Simulation summary

Within derived from HSE06, and from the study of self-trapping (r²SCAN+rVV10, with the carrier's self-interaction removed), with any spin-orbit correction, Sm₄(HO₂)(SeO₄)₄(OH)₃ (P1, triclinic) (remark: 4f levels left out) is found to have a calculated band gap, with any spin-orbit shift, less the depth of the self-trapped hole's level of 1.54 eV.
Within derived from HSE06, and from the study of self-trapping (r²SCAN, with the carrier's self-interaction removed), with any spin-orbit correction, AgB₃O₅ (Pna2₁, orthorhombic) is found to have a calculated band gap, with any spin-orbit shift, less the depth of the self-trapped hole's level of 3.09 eV.
Within derived from HSE06, and from the study of self-trapping (r²SCAN, with the carrier's self-interaction removed), with any spin-orbit correction, the cesium aluminum sulfide CsAlS₂ (C2/c, monoclinic) is found to have a calculated band gap, with any spin-orbit shift, less the depth of the self-trapped hole's level of 3.52 eV.
Within derived from HSE06, and from the study of self-trapping (r²SCAN, with the carrier's self-interaction removed), with any spin-orbit correction, zinc selenate (ZnSeO₄) (I4̄, tetragonal) is found to have a calculated band gap, with any spin-orbit shift, less the depth of the self-trapped hole's level of 3.05 eV.
Na₃Mg₄CdOF₁₁ (Pm, monoclinic) was studied in derived from HSE06, and from the study of self-trapping (r²SCAN+rVV10, with the carrier's self-interaction removed), with any spin-orbit correction, where its calculated band gap, with any spin-orbit shift, less the depth of the self-trapped hole's level equals 1.45 eV.
Within derived from HSE06, and from the study of self-trapping (r²SCAN, with the carrier's self-interaction removed), with any spin-orbit correction, NaSnOF3 (P21/c) is found to have a calculated band gap, with any spin-orbit shift, less the depth of the self-trapped hole's level of 1.73 eV.
Sr5V3O13 (P-6) was studied in derived from HSE06, and from the study of self-trapping (r²SCAN, with the carrier's self-interaction removed), with any spin-orbit correction, where its calculated band gap, with any spin-orbit shift, less the depth of the self-trapped hole's level equals 1.52 eV.
Ba₄Ce₃O₉(O₂) (P1̄, triclinic) was studied in derived from HSE06, and from the study of self-trapping (r²SCAN, with the carrier's self-interaction removed), with any spin-orbit correction, where its calculated band gap, with any spin-orbit shift, less the depth of the self-trapped hole's level equals 1.86 eV.